| formula | system | functional | remark | out-of-plane electric field E$_{z}$ inside the film (negative if antiparallel to P) [MV/cm] |
|---|---|---|---|---|
| MFM capacitor at V = 0 (film: Pca21 Hf$_{0.5}$Zr$_{0.5}$O$_{2}$ (001), both electrodes: TiN (111) with N termination) | 8-cation-layer single-domain film, chemically ordered alloy, rock-salt TiN electrodes strained to match it, abrupt interfaces, polarization relative to cubic fluorite, O-enriched top interface (1/2 atom added per outermost cation), polarized toward the bottom electrode | TASK on r2SCAN+rVV10 geometries | not checked against measurements; an electrode reconstructed | 7.5 |